Simulation summary

formula  system  method  remark  E$_{TS}$ relative to the gas-phase reactant [eV]
reaction Ru(CH3)Cp(CO)2* → Ru(CH3)(CO)2* + (Cp)* on Ru(0001) precovered with 7.5 NH per nm²  1.59 nm² surface supercell  RPBE//rev-vdW-DF2  the layer has a lower arrangement that the search missed; DFT didn't follow the whole path; an earlier saddle may be higher  2.72
decomposition of (CH3)2NNH2* to CH3N(CH2)NH2* + H* over Mo(110) in the presence of coadsorbed cyclopentadienyl (Cp) at 2.3 nm⁻²  in-plane cell area 1.75 nm²  rev-vdW-DF2  this method missed its lab check on clean surfaces' barriers; any barrier to entering the layer is left out  -0.72
reaction Ir(MeCp)(cod)* → Ir(cyclo[C(CH2)CHCHCHCH])(cod)* + H* on Ir(111) precovered with 5.0 O per nm²  1.61 nm² cell, cod: 1,5-cyclooctadiene  r2SCAN+rVV10//rev-vdW-DF2  the same calculation in rev-vdW-DF2 missed its lab check on clean surfaces' barriers; any barrier to entering the layer is left out  -1.29
decomposition of *RhCl(PF3)2 to *RhCl(PF3) and *PF3 on CH3-modified Rh(111) (CH3 coverage 6.4 nm⁻²)  in-plane cell area 1.57 nm²  rev-vdW-DF2  this method missed its lab check on clean surfaces' barriers; the barrier may be too high, as the path starts above the reactants' lowest state; any barrier to entering the layer is left out  -1.97